Relaxed structures from a DFT study of SiO2 (P41212); α-cristobalite structure, in shear on (010) along [100]

They can include metastable forms, forms that only their symmetry keeps from distorting, and reference structures, such as a clean host or a free molecule. Many lattices were held, and may come from another functional.

The crystal (SiO2), relaxed in RPBE with its shear strain held at 56% and its other strains free:
{"group": "P2_1", "cell": {"a": 4.642, "b": 7.755, "c": 4.74, "beta": 111.89}, "sites": [["O", "2a", 0.1593, 0.57, 0.8362], ["O", "2a", 0.191, 0.4059, 0.4263], ["O", "2a", 0.2822, 0.8499, 0.0997], ["O", "2a", 0.3473, 0.1738, 0.1738], ["Si", "2a", 0.0172, 0.2558, 0.1694], ["Si", "2a", 0.4438, 0.4945, 0.7448]]}

The crystal (SiO2), relaxed in RPBE with its shear strain held at 59.5% and its other strains free:
{"group": "P2_1", "cell": {"a": 4.241, "b": 8.285, "c": 4.428, "beta": 105.54}, "sites": [["O", "2a", 0.194, 0.3769, 0.5493], ["O", "2a", 0.2328, 0.6047, 0.9384], ["O", "2a", 0.2415, 0.8943, 0.9475], ["O", "2a", 0.345, 0.132, 0.3536], ["Si", "2a", 0.0147, 0.2521, 0.2526], ["Si", "2a", 0.4705, 0.49, 0.7946]]}

The crystal (SiO2), relaxed in RPBE with its shear strain held at 57.75% and its other strains free:
{"group": "P2_1", "cell": {"a": 4.629, "b": 7.827, "c": 4.664, "beta": 110.9}, "sites": [["O", "2a", 0.1613, 0.5717, 0.8411], ["O", "2a", 0.1955, 0.4027, 0.4331], ["O", "2a", 0.2781, 0.8528, 0.0928], ["O", "2a", 0.3468, 0.1726, 0.1737], ["Si", "2a", 0.0182, 0.2559, 0.1722], ["Si", "2a", 0.4467, 0.4943, 0.7491]]}

The crystal (SiO2), relaxed in RPBE with its shear strain held at 58.62% and its other strains free:
{"group": "P2_1", "cell": {"a": 4.622, "b": 7.876, "c": 4.629, "beta": 110.38}, "sites": [["O", "2a", 0.1626, 0.5728, 0.8442], ["O", "2a", 0.199, 0.4, 0.4397], ["O", "2a", 0.2754, 0.8552, 0.0848], ["O", "2a", 0.3467, 0.172, 0.1749], ["Si", "2a", 0.019, 0.2558, 0.1758], ["Si", "2a", 0.4488, 0.4942, 0.753]]}

The crystal (SiO2), relaxed in RPBE with its shear strain held at 58.62% and its other strains free:
{"group": "P2_1", "cell": {"a": 4.269, "b": 8.265, "c": 4.466, "beta": 106.38}, "sites": [["O", "2a", 0.1959, 0.3744, 0.5549], ["O", "2a", 0.2338, 0.605, 0.9343], ["O", "2a", 0.2375, 0.8959, 0.9444], ["O", "2a", 0.3465, 0.1326, 0.3508], ["Si", "2a", 0.0164, 0.252, 0.2545], ["Si", "2a", 0.4719, 0.4901, 0.7957]]}

The crystal (SiO2), relaxed in RPBE with its shear strain held at 57.75% and its other strains free:
{"group": "P2_1", "cell": {"a": 4.298, "b": 8.246, "c": 4.519, "beta": 107.15}, "sites": [["O", "2a", 0.192, 0.3765, 0.5459], ["O", "2a", 0.2322, 0.6021, 0.9304], ["O", "2a", 0.2381, 0.8934, 0.9562], ["O", "2a", 0.3505, 0.1358, 0.3461], ["Si", "2a", 0.0165, 0.2519, 0.2492], ["Si", "2a", 0.4694, 0.4901, 0.7906]]}

The crystal (SiO2), relaxed in RPBE with its shear strain held at 56.88% and its other strains free:
{"group": "P2_1", "cell": {"a": 4.636, "b": 7.79, "c": 4.701, "beta": 111.41}, "sites": [["O", "2a", 0.1606, 0.5709, 0.8388], ["O", "2a", 0.1932, 0.4043, 0.4296], ["O", "2a", 0.28, 0.8513, 0.0967], ["O", "2a", 0.347, 0.1733, 0.1737], ["Si", "2a", 0.0177, 0.2558, 0.1706], ["Si", "2a", 0.4454, 0.4944, 0.7469]]}
